ωB97X-D3(BJ) run on activated complex through which Ta(CH3O)5 and SiH2Cl2 exchange ligands in the gas phase to form Ta(CH3O)4Cl and SiH2ClOCH3, singlet path, step 2 of 2 finished: Ta-O distance (bond that the reaction breaks) = 2.18 Å, Ta-O Mayer bond order (bond that the reaction breaks) = 0.40, Si-Cl distance (bond that the reaction breaks) = 2.28 Å, Si-Cl Mayer bond order (bond that the reaction breaks) = 0.72, Ta-Cl distance (bond that the reaction forms) = 2.59 Å, Ta-Cl Mayer bond order (bond that the reaction forms) = 0.46